DFT results

PBEsol gives the molybdenum indium antimonide Mo$_2$In$_3$Sb (Fmm2) an energy of formation of 0.1 eV per atom.

MACE-MPA-0+D3(BJ) (machine-learned potential) predicts that beryllium selenide (BeSe) (P-3m1) has a volume of 18 Å³ per atom.

MACE-MPA-0 (machine-learned potential) predicts that intermetallic TiPdPtGa (F-43m) (remark: doubtful: the cell is unstable against strain in DFT) has an elastic constant C11 of 133.5 GPa, an elastic constant C12 of 175.9 GPa and an elastic constant C44 of 47.29 GPa.

Stillinger-Weber (force field) predicts that ordered Cd$_{0.5}$Zn$_{0.5}$S (P-4m2) has a volume of 22 Å³ per atom.